ωB97M-V/C-PCM//B3LYP-D4 run on the aqueous cleavage of the Y-O bond of Y(OH)2(H2O)-OY(OH)2(H2O) (a cluster model of Y2O3) by acid hydrolysis with H3O⁺, 3 further explicit waters, etchant at 1 mol/L, hydrolysis (remark: this method missed its lab check; the change with temperature is unreliable; the metal has fewer neighbors than in many solids, so may react far more easily than its film; the metal may hold too few waters; ωB97M-V's barriers on metals are below measured ones; forms with a further bridge, which can be much lower, were left out) finished: decadic logarithm of the Eyring–Polanyi rate per bond in s⁻¹ at 80 °C with etchant at 1 mol dm⁻³ = 2.9, decadic logarithm of the Eyring–Polanyi rate per bond in s⁻¹ at 160 °C with etchant at 1 mol dm⁻³ = 4.4
PBE0-D3(BJ)/SMD//B3LYP-D4 run on Ge–O bond cleavage in Ge(OH)-OGeOH (a cluster model of GeO) by H2O2 in aqueous solution with the reagent's O–O bond left intact, extra explicit waters: 3, etchant: 1 M, mechanism: associative (remark: this method missed its lab check; the change with temperature is unreliable) finished: decadic logarithm of the Eyring–Polanyi rate per bond in s⁻¹ at 80 °C with etchant at 1 mol dm⁻³ = 6.9
LC-ωPBE-D3(BJ)/SMD//B3LYP-D4 run on Hf–O bond cleavage of the Hf(OH)3–OY(OH)2(H2O) cluster (a doped/mixed HfO2 model) by H2O2 in water, O–O bond retained, extra explicit waters: 3, etchant: 1 M, path: new group binds to the metal first (remark: this method missed its lab check; the change with temperature is unreliable; the metal has fewer neighbors than in many solids, so may react far more easily than its film; the metal may hold too few waters; ωB97M-V's barriers on metals are below measured ones; forms with a further bridge, which can be much lower, were left out) finished: decadic logarithm of the Eyring–Polanyi rate per bond in s⁻¹ at 80 °C with etchant at 1 mol dm⁻³ = 3.8
LC-ωPBE-D3(BJ)/SMD//B3LYP-D4 run on aqueous oxidation of the Si-Si bond of SiF3-SiH2CH3 (a cluster model of carbon-doped silicon) by HO2⁻, 1 M etchant, +3 explicit H2O, multi-step oxidation (remark: this method missed its lab check; the change with temperature is unreliable; another path, with a much lower barrier, may be taken instead) finished: decadic logarithm of the Eyring–Polanyi rate per bond in s⁻¹ at 80 °C with etchant at 1 mol dm⁻³ = 5.4
r2SCAN-D4/SMD//B3LYP-D4 run on F⁻-induced Si–N bond scission in SiF3-NHSiH3 (a cluster representing silicon nitride) in water, extra explicit waters: 2, etchant: 1 M, mechanism: associative (remark: this method missed its lab check; the change with temperature is unreliable; ωB97M-V's Si-N barriers are far below those from measured etch rates) finished: decadic logarithm of the Eyring–Polanyi rate per bond in s⁻¹ at 80 °C with etchant at 1 mol dm⁻³ = 7.1
PBE0-D3(BJ)/SMD//B3LYP-D4 run on the aqueous cleavage of the Si-Ge bond of Si(GeH3)(OH)2-GeH3 (a cluster model of SiGe) by HF2⁻, 4 further explicit waters, etchant at 1 mol/L, associative path (remark: this method missed its lab check; the change with temperature is unreliable; ωB97M-V's barriers for Ge and SiGe are far above those from measured etch rates) finished: decadic logarithm of the Eyring–Polanyi rate per bond in s⁻¹ at 80 °C with etchant at 1 mol dm⁻³ = 4.3
PBE0-D3(BJ)/SMD//B3LYP-D4 run on HF-induced Ge–N bond rupture in the oxidized germanium nitride surface model GeF3-NHGe(OH)3 under aqueous conditions, extra explicit waters: 3, etchant: 1 M, mechanism: associative (remark: this method missed its lab check; the change with temperature is unreliable) finished: decadic logarithm of the Eyring–Polanyi rate per bond in s⁻¹ at 80 °C with etchant at 1 mol dm⁻³ = 5.2
ωB97M-V/C-PCM//B3LYP-D4 run on the aqueous cleavage of the Ge-H bond of GeH2(GeH3)-H (a cluster model of germanium) by HF2⁻ with NH4⁺, 3 further explicit waters, etchant at 1 mol/L, its parts already together, direct path with no adduct (remark: this method missed its lab check; the change with temperature is unreliable; ωB97M-V's barriers for Ge and SiGe are far above those from measured etch rates) finished: log10 k (Eyring, per bond, k in s⁻¹, 80 °C, 1 M preassociated etchant) = -8.5